Simulation summary

SnZnS2 (R-3m), +3% uniaxial strain along [0001]
functional: rev-vdW-DF2
cell length a: 3.837 Å
c: 48.09 Å
mass density: 4.033 g/cm³
⟨d_NN⟩: 2.465 Å
shortest Zn nearest-neighbour distance: 2.297 Å
maximum distance from Zn to its first-shell neighbors: 2.297 Å

In2PSb (R3m)
functional: PBEsol
density of states N(E) averaged over approximately E_F ± 0.2 eV: 0.055 states/eV per atom

hexagonal Pd₂La (P6/mmm), -1% (0001) biaxial strain
functional: PET-OMat-S (machine-learned potential)
E_strained − E_unstrained: 2.389 meV per atom
⟨σ_∥⟩ (tension positive): -1.751 GPa

In5P4As (Imm2), +3% uniaxial strain along [010]
functional: SevenNet-l3i5 (machine-learned potential)
average volume per atom: 27.4 Å3/atom